Ba2FeTiO6 in R-3m, rhombohedral, element: Fe | r²SCAN | range of the isomer shifts of ⁵⁷Fe's sites: 0.82 mm/s | quadrupole splitting of ⁵⁷Fe: 0.14 mm/s
Li2Zn(CO3)2 in R-3, rhombohedral | r²SCAN | net magnetic moment: 0.00 μB per atom